Computed values

monoclinic hafnia in P2₁/c, F–H defect pair (F_O–Hᵢ), O site surrounded by 3 Hf atoms averaging 2.08 Å away, m_tot(q = -1) = 1 μB, m_tot(q = -2) = 0 μB, q = -2 not in its ground-state configuration
functional: DD-r2SCAN
remark: one charge is never the lowest (negative U); such values missed their lab check
Franck–Condon energy EFC in final charge state -1, from the ground-state geometry of initial charge state -2: 0.89 eV
Huang–Rhys factor in charge state -1, starting from the geometry of charge state -2: 25
ħΩ (charge -1, -1/-2 configuration coordinate): 28 meV
ħΩ (charge -2, -1/-2 configuration coordinate): 28 meV